Computed values

The (010) surface of Mn8Ge (Fmmm) was studied in DFT-r2SCAN (remark: on the Mn side of (010), nearest to Mn), where its energy barrier for H2O dissociation from the molecularly adsorbed state (r²SCAN) equals 0.34 eV and its r2SCAN transition-state energy for H2O dissociation equals -0.14 eV.